{"compound": "Sr3LaNi8", "space_group": "#160", "method": "SevenNet-0 (machine-learned potential)", "c44 [GPa]": 17.93, "highest zone-center phonon frequency of the computed cell [cm^-1]": 215.1, "VRH Poisson's ratio": 0.385, "polycrystalline P-wave velocity [km s⁻¹]": 4.043, "transverse wave speed cT in a polycrystalline solid [km s⁻¹]": 1.747, "ΘD (elastic) [K]": 229.5}
{"compound": "MnPd3Ga2", "space_group": "#123", "method": "PET-OMat-S (machine-learned potential)", "c44 [GPa]": 43.00, "VRH Poisson's ratio": 0.418}